[PBE] rhombohedral Zn₂HfSnO₆ (space group R3), B dopant on a Zn site (site 1 of 2), 1 of 8 replaced: lattice constant a = 5.315 Å, lattice constant c = 14.69 Å, mean distance from the doped site to its 3 nearest neighbours = 1.416 Å, change in volume per atom = 0.979 %
[PBE] Pb4 S3 Sn1 Te2 (space group Fmm2): calculated gap between filled and empty levels = 0.067 eV
[LDA] C49-titanium disilicide: density of states within about 0.2 eV of the Fermi level = 0.274 states/eV per atom
[PBE0@PBE] cesium calcium tribromide (10-10) surface (space group P6_3/mmc), 13.4-Å-thick slab: electron affinity = 0.76 eV
[SevenNet-l3i5 (machine-learned potential)] ordered Hf0.75Ti0.25N (space group Pm-3m): shear modulus (Hill average) = 125.0 GPa, Young's modulus (Hill average) = 325.2 GPa, energy of mixing from TiN and HfN in the Fm-3m structure = 17.13 meV/atom, Poisson's ratio (Hill average) = 0.301, longitudinal speed of sound in a polycrystal = 6.099 km/s, transverse speed of sound in a polycrystal = 3.255 km/s
[PBEsol] Co1 Ni1 Si2 Ta2 (space group R3m): density of states within about 0.4 eV of the Fermi level = 0.479 states/eV per atom
[PET-OMAD-S (machine-learned potential)] Al3PAs2 (space group I-4m2): elastic constant C44 = 49.09 GPa, Poisson's ratio (Hill average) = 0.279, Vickers hardness (empirical estimate) = 5.655 GPa, longitudinal speed of sound in a polycrystal = 6.093 km/s, transverse speed of sound in a polycrystal = 3.375 km/s, elastic Debye temperature = 399.3 K
[PBE] vanadium(III) nitride (10-10) surface (space group P6_3/mmc), 4.8-Å-thick slab: surface energy = 2.05 J/m2
[optB88-vdW] ordered Ta0.5Nb0.5C (110) surface (space group P4/mmm), 4.5-Å-thick slab (remark: doubtful: it includes the strain energy of another functional's geometry): surface energy = 1.98 J/m2
[PBEsol] Co1 Pd1 Pt6 Si8 (space group Pm): density = 11.27 g/cm³, mean distance to the nearest neighbour = 2.383 Å, lattice constant a = 5.484 Å, lattice constant b = 3.540 Å, lattice constant c = 11.85 Å, β of the conventional cell = 90.10 °
[HSE06] As4 Ba3 Zn2 (010) surface (space group C2/m), 9.0-Å-thick slab: calculated band gap = 0.54 eV
[LDA] Ge1 Si5 (100) surface (space group I-4m2), 5.8 Å film with H-terminated surfaces: electron affinity = 3.46 eV
[MACE-MPA-0 (machine-learned potential)] Ba1 Na1 P1 (10-10) surface (space group P-62m), 6.8-Å-thick slab: surface energy = 0.59 J/m2
[rev-vdW-DF2] ZrPtSe3Te (space group P3m1), Sb substituting for Te, 1 in 4: density of states within about 0.4 eV of the Fermi level = 0.363 states/eV per atom
[LDA] ordered In1.5Ga0.5O3 (space group R3), magnesium substituting for gallium (MgGa), 1 out of 4 (remark: doubtful): net spin moment of the cell = 0.285 μB, largest spin moment on one atom = 0.021 μB
[PBEsol] Cu2Sb-type manganese aluminum germanide (space group P4/nmm), neutral vacancy on the aluminum sublattice (VAl), supercell of 24 atoms: density of states within about 0.4 eV of the Fermi level = 0.460 states/eV per atom, spin polarisation near the Fermi level = -18.24 %, net spin moment of the cell = 14.7 μB, largest spin moment on one atom = 1.861 μB
[PBE+D3] Ge1 N4 Si2 (010) surface (space group P2_1/m), 4.4-Å-thick slab: calculated band gap = 0.67 eV
[SCAN] diiron trioxide (space group R-3c) (remark: doubtful: it includes the strain energy of another functional's geometry): formation energy = -1.33 eV/atom; vs lab value: Fe2O3 (hematite, R-3c): formation enthalpy -196.5 kcal/mol (298 K)
[PBEsol] As1 Ga2 N1 (110) surface (space group C2/m), 10.2-Å-thick slab: mean distance to the nearest neighbour = 1.939 Å, distance between the film's outermost nuclei = 9.446 Å, shortest distance between two atoms = 1.870 Å
[LDA] TaMo3S5Te3 (space group Pm): density of states within about 0.4 eV of the Fermi level = 0.303 states/eV per atom
[PBE] Cu3 In1 O2 (0001) surface (space group R-3m), 13.1-Å-thick slab: ionization energy = 4.34 eV
[PBE] Ge2 Pb1 Sn1 (11-20) surface (space group R3m), 6.7-Å-thick slab: calculated band gap = 0.00 eV
[PBEsol] Gd1 Pd3 (space group Pm-3m): lattice constant a = 4.075 Å, density = 11.70 g/cm³, mean distance to the nearest neighbour = 2.881 Å, shortest distance between two atoms = 2.881 Å; vs lab value: a = 4.085 Å (304 K, X-ray diffraction)
[r2SCAN] CsCl-type RuSi (space group Pm-3m), As substituting for Si, 1 in 16: density of states within about 0.4 eV of the Fermi level = 0.174 states/eV per atom
[rev-vdW-DF2] B2CTe (space group P3m1), sheet, 3 layers: calculated band gap = 0.00 eV
[r2SCAN+rVV10] Ga3P3H2 (space group R3m), sheet, 2 layers (remark: doubtful): ionization energy = 2.73 eV
[PBE+D3(BJ)] TaS2 (space group R-3m), sheet, 4 layers: mean distance to the nearest neighbour = 2.467 Å, height between the outermost atoms = 20.91 Å, mean spacing of the layers = 5.939 Å
[PBE0@PBE] Al3 As6 Ga2 In1 (space group P1): calculated widest gap near the Fermi level = 2.038 eV, calculated gap between filled and empty levels = 2.038 eV
[PBE] iron diantimonide (010) surface (space group Pnnm), 13.0-Å-thick slab: work function = 4.67 eV
[LDA] 4H-stannic selenide, isolated sheet, 1 layer thick: ionization energy = 6.26 eV
[PBE] Mo2 Ta2 W1 (010) surface (space group Fmmm), 9.1-Å-thick slab (remark: doubtful: it includes the strain energy of another functional's geometry): surface energy = 2.73 J/m2
[r2SCAN+rVV10] FeB-type hafnium monosilicide (100) surface, 6.9-Å-thick slab (remark: doubtful: it includes the strain energy of another functional's geometry): surface energy = 2.76 J/m2